DFT results

| Crystal | Space group | Case | Method | Remark | Result |
|---|---|---|---|---|---|
| a-In-Ga-O (cation ratio In:Ga = 1:2) | - | O atom (neighbours Ga at 2.03 Å (which has 5 O), In at 2.08 Å (5 O), In at 2.11 Å (6 O), Ga at 2.12 Å (6 O)), undefected host, quenched structure no. 2 | HSE06 ΔSCF on r2SCAN geometries | not checked against measurements; a learned potential made the glass | XPS chemical shift ΔEb of the O 1s level relative to its mean in the defect-free film -0.60 eV |
| gas-phase dissociative electron attachment e⁻ + tBu → CMe2⁻ + CH3 | - | parent molecule: tert-butyl radical | r2SCAN-D4//ωB97X-D3(BJ) | not checked against measurements | thermodynamic threshold energy at 0 K 3.57 eV |
| Gd-doped tetragonal (P42/nmc) Hf0.5Zr0.5O2 with Gd on 12.5% of cation sites and compensating vacancies on 3.12% of O sites | - | epitaxial constraint: polar phase (111), biaxial strain -2%, orientation of lowest energy for this phase, 1 SQS, Hf14Zr14Gd4O62 | r2SCAN+rVV10 | not checked against measurements; the tetragonal cell is distorted, and is tetragonal only on average; nearer to cubic than to tetragonal | shortest cell edge in the pseudocubic setting 5.099 angstrom; intermediate-length cell edge in the pseudocubic setting 5.122 angstrom; longest edge of the pseudocubic cell 5.135 angstrom |
| SrSnO3 perovskite | - | film with -2% biaxial strain in the (111) plane, P21/c symmetry, pseudocubic frame with a ≤ b ≤ c, single-domain state at constant strain and 0 K | r2SCAN+rVV10 with PBEsol's Born charges and ε∞ | not checked against measurements | lowest principal static dielectric constant 13.5; intermediate principal static relative permittivity 14.4; largest principal zero-frequency dielectric constant 15.9 |
| aqueous conversion of [Ti(C10H12N2O8)(H2O)] (distorted pentagonal bipyramidal, singlet, ligand bound by 2 amine N and 4 carboxyl O) to [Ti(C10H12N2O8)(H2O)2] (dodecahedral, singlet, ligand bound by 2 amine N and 4 carboxyl O) | - | balanced by liquid water; ligand, in any protonation state: ethylenediaminetetraacetate | LC-ωPBE-D3(BJ)/SMD//B3LYP-D4 with no outer waters | not checked against measurements | ΔG°(25 °C) 29.4 kJ/mol |
| Ir 6-mer on monolayer hexagonal BN | - | non-reacted adsorption configuration | rev-vdW-DF2 | the same calculation in r2SCAN+rVV10 missed its lab check; the flat form isn't level | energy of the heaped or upright form less the flat-lying form -1.91 eV |
| rearranged, initially bare β-Ga2O3(010) with 2.9 O/nm² each replaced by 2 Br | - | reaction O(surface) + 2 HBr(g) → 2 Br(surface) + H2O(g), 1.37 nm² surface cell | RPBE//r2SCAN+rVV10 | not checked against measurements; a rebuilt layer, which a real surface needn't reach | mean energy change of the reaction on going from zero to this coverage -1.84 eV; mean energy of reaction for raising the coverage from 0.7 per nm² to this value -1.65 eV |
| single gas-phase pair of neutral Ca and Ta atoms | - | energetically most favorable electronic state identified | scalar-relativistic r2SCAN | - | highest occupied one-electron energy level at an internuclear separation of 2.2 Å -3.16 eV; highest occupied one-electron energy level at an internuclear separation of 2.4 Å -2.96 eV |
| sinoite (Si2ON2) | - | substitutional Pd impurity at the Si site (Pd_Si) | HSE06 | - | nearest-neighbour Pd–O distance, charge state +1 1.88 angstrom; Pd off-site displacement, q = +1 0.27 angstrom; nearest-neighbour Pd–O distance, charge state 0 1.92 angstrom; Pd off-site displacement, q = 0 0.36 angstrom; nearest-neighbour Pd–O distance, charge state -1 1.94 angstrom; Pd off-site displacement, q = -1 0.43 angstrom |
| elementary step SiCl2I2* → SiClI2* + Cl* on Si-terminated MoSi2(10-11) (hexagonal phase) | - | - | r2SCAN+rVV10//rev-vdW-DF2 | not checked against measurements; the surface itself rearranges | reaction energy at infinite separation of the adsorbed species -1.33 eV |
| a-InGaZnO4 | - | nearest metal to an H on metal at interstitial H (charge -1) | r2SCAN ΔSCF | not checked against measurements; a learned potential made the glass; some sites aren't minima in HSE06; some sites include a lasting rearrangement of the glass; most sites probably have a lower form | Ga 2p ΔBE spread (1σ over the 17 selected sites that are Ga) 0.24 eV |
| slab model of the tetragonal HfO2 (101) surface (P42/nmc, free-standing, 6 cation layers) | - | Al one cation layer below the outermost, 2 Al-for-Hf substitution and 1 missing O per 45 Å² cell, nothing adsorbed, axes of the 3.6 × 3.6 × 5.2 Å cell | LDA on r2SCAN+rVV10 geometries | the same calculation in r2SCAN+rVV10 missed its lab check; the doped film is only metastable; the doped film is only metastable with the dopants in the middle | ΔE_seg vs. mid-slab site (< 0 if segregation is favored) -0.481 eV per Al |
| single gas-phase pair of neutral He and Ir atoms | - | sign convention: + for a positive Ir end, state: lowest found | scalar-relativistic r2SCAN | - | electric dipole moment μ(r = 0.35 Å) 0.73 D; electric dipole moment μ(r = 0.4 Å) 0.87 D; electric dipole moment μ(r = 0.45 Å) 0.98 D; electric dipole moment μ(r = 0.5 Å) 1.08 D; electric dipole moment μ(r = 0.6 Å) 1.21 D; electric dipole moment μ(r = 0.7 Å) 1.23 D |
| hydroxylated α-Al2O3(0001) at 15.3 bridging OH per 100 Å², after replacing 10.2 OH per 100 Å² by F | - | removal of one surface atom as AlF3(g), 1.37 nm² surface cell | r2SCAN+rVV10 | not checked against measurements; an upper bound | energy required for removal at the least strongly held site found, any ligands being taken from the surface 4.81 eV |
| gas-phase reaction HfCl3(OSiH3) → HfCl2(OSiH3) + Cl | - | - | PBE0-D3(BJ) | - | R(Hf-Cl_LG) in the reactant, LG = leaving group 2.319 angstrom; total Wiberg-Mayer bond order to the leaving ligand 1.03; relaxed force constant of the bond that breaks 250 N/m; q_Bader(LG), reactant (LG = leaving group) -0.63 e; unrelaxed electronic dissociation energy 536 kJ/mol |
| the gas-phase dissociation GeMe2(tBu) → GeMe(tBu) + CH3 | - | - | ωB97M-V//ωB97X-D3(BJ) | not checked against measurements | bond dissociation energy (BDE) at 0 K 2.09 eV |
| the reaction TiF* + H* → Ti* + HF* on Al-terminated Al3Ti(110) | - | - | harmonic transition-state theory on RPBE//rev-vdW-DF2 | a lower minimum lies just before the saddle | log10(kf/s⁻¹) at 200 °C, per site at unit coverages -10.8; log10(kf/s⁻¹) at 300 °C, per site at unit coverages -6.5; log10(kf/s⁻¹) at 400 °C, per site at unit coverages -3.5 |
| the Σ15 (5-12)[11-2] symmetric tilt grain boundary in CsCl-type RuAl | - | - | LAK + Landauer transport | the same calculation in r2SCAN missed its lab check on pure metals' clean boundaries | specific resistance (resistance × area) 0.994 fΩ m²; mean electron reflectance 56.8 %; Landauer–Büttiker conductance per unit area 0.5720 ×10¹⁵ S/m² |
| wet-etch step in which aqueous OH⁻ cleaves the Ge-H bond of the Ge cluster model Ge(GeH3)2(OH)-H | - | associative pathway, 3 additional explicit waters, etchant concentration 1 mol/L | ωB97M-V/SMD//B3LYP-D4 | this method missed its lab check | G(reactant complex) − G(separated reactants) at 25 °C 15.3 kJ/mol; ΔG_TS1 referenced to the separate reactants (Ge–O bond making and H transfer, T = 25 °C) 37.5 kJ/mol; ΔG of the first intermediate (adduct) vs. separated reactants at 25 °C 28.1 kJ/mol; free energy of intermediate 2, with the bond cleaved and a new group on the centre, relative to the isolated reactants at 25 °C 90.1 kJ/mol; Gibbs free energy change at 25 °C from the isolated reactants to the third transition state (transfer of hydrogen) 91.5 kJ/mol; Gibbs free energy change from the separated reactants to the product complex at 25 °C -9.4 kJ/mol |
| cyclo[C(CH2)CHCHCHCH]* + * → cyclo[C(CH)CHCHCHCH]* + H* over Ir(211) | - | - | harmonic transition-state theory on r2SCAN+rVV10//rev-vdW-DF2 | the same calculation in rev-vdW-DF2 missed its lab check on barriers | lg(k_fwd/s⁻¹) at 200 °C 5.5; lg(k_fwd/s⁻¹) at 300 °C 6.7; lg(k_fwd/s⁻¹) at 400 °C 7.6; common logarithm of the rate constant of the back reaction in s⁻¹ per site, at 300 °C and unit coverages 6.4; log10 of the fraction of gas-phase collisions with the surface that lead to reaction at 300 °C 0.0 |
| clean GaN(11-20) | - | neutral O atom on N's site, 1.14 nm² cell | r2SCAN+rVV10 | - | mean bond distance from O in the top atomic layer to neighbouring host atoms 1.90 angstrom; mean O–host bond distance with O in the 3rd atomic layer 2.04 angstrom; mean length of the O atom's bonds to the host (in the fourth atomic layer) 2.03 Å; mean length of the O atom's bonds to the host (in the fifth atomic layer) 2.02 Å |
| a-In-Zn-O (cation ratio In:Zn = 1:3) | - | O atom (bonded to 1 In and 3 Zn; 3.51 Å from the defect) at interstitial H (charge +1; as a hydroxyl; nearest metals Zn at 2.5 Å, Zn at 2.5 Å, Zn at 2.5 Å, Zn at 2.6 Å and Zn at 2.7 Å) | r2SCAN | not checked against measurements; a learned potential made the glass; without the cell's charged background, about 0.2 eV higher per unit of positive charge; with the core hole its sign may differ | ΔEB(O 1s, initial state) with respect to the pristine-film O average 0.35 eV; initial-state ΔBE(O 1s) vs. the same atom without the defect 0.08 eV |
| 4H-SiC | P63mc | Ge on C's site, 4H polytype, hexagonal (h) C site, charge +2, 2 unpaired electrons, no free-carrier scattering, 1e20 defects/cm³, averaged over directions | HSE06 (partly with r2SCAN force constants) + T-matrix and Boltzmann transport | the same calculation in r2SCAN missed its lab check on dopants that give free carriers; the defect's scattering is probably a little low; leaves out scattering by the defect's spin or reorientation; rough, as its electronic state depends on the k-points; the force constants are rough | decrease in the lattice contribution to the thermal conductivity at 300 K 84 %; excess thermal resistivity at 300 K 11 m K/kW |
| gas-phase dissociative electron attachment e⁻ + Ni(MeCp)(OH) → Ni(MeCp) + OH⁻ | - | - | ωB97M-V//ωB97X-D3(BJ) | not checked against measurements | thermodynamic threshold energy at 0 K 2.32 eV |
| gaseous CBrI3 | - | name: bromotriiodomethane | r2SCAN-D4//ωB97X-D3(BJ) | this method's mean absolute error is over its lab check's limit | VIE 8.61 eV |
| gas-phase dissociation SnMe3(GeH3)⁺ → SnMe2(GeH3)⁺ + CH3 | - | - | ωB97M-V//ωB97X-D3(BJ) | not checked against measurements | 0 K dissociation energy 1.08 eV |
| gas-phase reaction NbBr2 → NbBr + Br | - | - | a collision-limit estimate on ωB97M-V//PBE0-D3(BJ) | not checked against measurements | log10 of the upper-bound first-order rate constant (s⁻¹) in the high-pressure limit at 200 °C -29.5; log10 of the upper-bound first-order rate constant (s⁻¹) in the high-pressure limit at 300 °C -21.6; log10 of the upper-bound first-order rate constant (s⁻¹) in the high-pressure limit at 400 °C -16.0 |
| Ru(0001) with a terrace Cl coverage of 6.0 nm⁻² | - | etch step *RuCl + *Cl → RuCl2(g) (the Ru is an adatom, and takes Cl from the terrace), 1.01 nm² surface cell | r2SCAN+rVV10 | not checked against measurements; the open-shell product is less sure | reaction energy to the separated products 4.00 eV; desorption energy of the product molecule 3.91 eV; desorption energy of the gaseous product from its lowest adsorbed form found 4.53 eV |
| zinc blende Al0.67Sc0.33N with compensating cation and N vacancies on 4.17% and 4.17% of their respective sites | - | zero external stress, random alloy modelled by one Al30Sc16N46 SQS | r2SCAN+rVV10 | - | average AIM (Bader) charge of Sc 1.87 e; average AIM (Bader) charge of Al 2.48 e; average AIM (Bader) charge of N -2.26 e |
| the gas-phase ion-pair formation e⁻ + AsH(iPr) → As(iPr)⁺ + H⁻ + e⁻ | - | - | PBE0-D3(BJ)//ωB97X-D3(BJ) | not checked against measurements | thermodynamic threshold energy at 0 K 10.11 eV |
| the gas-phase dissociative ionization e⁻ + Rh(CO)(PH3) → Rh(CO)⁺ + PH3 + 2 e⁻ | - | - | PBE0-D3(BJ)//ωB97X-D3(BJ) | not checked against measurements | thermodynamic threshold energy at 0 K 9.25 eV |
| adsorbate-free Cu(111) surface | - | ordered monolayer of the thiol C8H18S (R-SH → RS* + ½ H2, R = octyl) | BEEF-vdW on rev-vdW-DF2 geometries | this kind of calculation missed its lab check; without the metal adatoms that real thiolates bind | grafting density giving the lowest per-molecule energy (of 3.64, 4.55 and 5.21) 4.55 molecules/nm² |